| Compound | Symmetry | System | Theory | Remark | Result |
|---|---|---|---|---|---|
| wurtzite GaN | P63mc, no. 186 | substitutional Ti on the Ga site | HSE06 | further charges may be stable | luminescence band width at 300 K for capture of a hole by the defect with charge 0 0.58 eV |
| copper aluminum bromide CuAlBr4 | P-42c, no. 112 | Cu monovacancy | r2SCAN+rVV10 with HSE06 band edges | further charges may be stable | PL FWHM (300 K, electron capture, initial charge 0) 0.31 eV |
| ZnInGaO4 | R3m | interstitial As | r2SCAN with HSE06 band edges | - | luminescence band width at 300 K for capture of a hole by the defect with charge +1 0.57 eV |
| pseudocubic Si3P4 | P-43m, no. 215 | P monovacancy | r2SCAN with HSE06 band edges | - | PL FWHM (300 K, electron capture, initial charge +1) 0.26 eV |
| zinc-blende GaAs | F-43m | interstitial Fe | r2SCAN with HSE06 band edges | - | luminescence band width at 300 K for capture of a hole by the defect with charge 0 0.23 eV |
| La(CN2)Cl | P21/m, no. 11 | substitutional Mg on the La site | r2SCAN with HSE06 band edges | further charges may be stable | PL FWHM (300 K, electron capture, initial charge 0) 0.55 eV |
| hafnium tin oxide Hf3SnO8 | P2, no. 3 | Sn self-interstitial | r2SCAN with HSE06 band edges | further charges may be stable | luminescence band width at 300 K for capture of a hole by the defect with charge +2 0.71 eV |
| low clinoenstatite MgSiO3 | - | substitutional N on the O site, 4e (0.39, 0.22, 0.51) | HSE06 | - | PL FWHM (300 K, electron capture, initial charge 0) 0.85 eV |